With r2SCAN meta-GGA, we obtain for HfP (hafnium phosphide) [P$\bar{6}$m2] a formation energy from the elements of -1.24 eV/atom.
Calculations on layered LiVO2 [R-3m] with r2SCAN+U yield a formation energy from the elements of -2.48 eV/atom.
Calculations on TlIF4 [I4/mcm] with HSE06 hybrid DFT yield a formation energy from the elements of -1.56 eV/atom.
With rev-vdW-DF2, we obtain for (NO2)H2F2(HF2) [C2/m] a formation energy from the elements of -1.16 eV/atom.